When an O atom (bonded to 3 In and 1 Ga; 3.58 Å from the defect) at interstitial H (charge -1; as H on metal; nearest metals Ga at 1.5 Å, In at 2.0 Å, In at 2.8 Å, Ga at 3.1 Å and In at 3.5 Å) in amorphous InGaO_x (In/Ga = 1/1) is calculated with LAK on r2SCAN geometries (remark: such values missed their lab check; a learned potential made the glass; usually not the lowest form at this charge), the ¹⁷O NMR quadrupolar coupling parameter C_Q is 1.75 MHz.
When a substitutional Ba atom in diamond cubic Si (spin-1/2 defect with net charge +1, Ba in an off-center position) is calculated with r2SCAN + T-matrix (remark: not checked against measurements; leaves out scattering by the defect's spin or reorientation; rough, as an atom is too loosely held to be harmonic), the lowest resonance frequency of phonon scattering from scattering phase shifts, sharp and broad resonances alike is 0.65 THz.
When the gas-phase dissociative ionization e⁻ + TeMe(NHtBu) → TeMe⁺ + NHtBu + 2 e⁻ is calculated with ωB97M-V//ωB97X-D3(BJ) (remark: not checked against measurements), the thermochemical reaction threshold ΔE(0 K) is 10.36 eV.
We ran rev-vdW-DF2 on the decomposition of surface-bound HCOOH to surface-bound CHOH and O on Ir(111) with 7.8 coadsorbed CO per nm² (supercell area of 1.03 nm²) (remark: not checked against measurements; the layer rearranges into a higher form than its reference, and a lower one may exist) and found that its surface reaction energy ΔE, each adsorbate in its own cell is 0.71 eV.